Simulation summary

compound; symmetry; case; method; remark; result
ScCoGe; -; (10-10) film, about 11 Å thick (on the ordered crystal's own axes), with Y for the outermost Sc; DFT-PBEsol; -; work function 3.2 eV
In2AlN3; R3, #146; neutral aluminum monovacancy (V_{Al}) (site 2 of 2), 24 atoms per supercell; DFT-PBEsol; doubtful: the moment doesn't fit the electron count, so bands are partly filled on this k-mesh; "calculated widest gap near the Fermi level 0.417 eV; calculated gap between filled and empty levels 0.000 eV"
ordered InTe0.5Se0.5; P6_3mc, #186; -; HSE06+D3; -; calculated band gap 0.9 eV
ordered AlP0.5As0.5; R3m, #160; neutral aluminum-on-phosphorus antisite defect (Al_{P}) (site 2 of 4), 48 atoms per supercell; DFT-r2SCAN; -; "mean outward shift of the defect site's first shell of neighbours 0.163 Å; largest shift of a host atom 0.193 Å"
BeCdSi2P4; I-4, #82; -; DFT-PBEsol; -; bulk modulus 89 GPa
Sc2ZrNiCu2AlGa2; Amm2; -; DFT-r2SCAN; -; volume 16 Å³/atom
Ti2MoGe2Si4(001) surface; C222, #21; 6.5 Å thick; HSEsol; doubtful: it includes the strain energy of another functional's geometry; surface energy 2.4 J/m2
Ag5AuCu10; Immm, #71; -; EAM (force field); -; "shear modulus (Hill average) 20.27 GPa; Young's modulus (Hill average) 57.40 GPa; highest zone-centre vibration of the computed cell 218.3 cm⁻¹; energy of mixing from Au3Cu5 and Ag3Cu5 in the Cmmm structure 1.287 meV/atom; Poisson's ratio (Hill average) 0.416; longitudinal speed of sound in a polycrystal 3.746 km/s"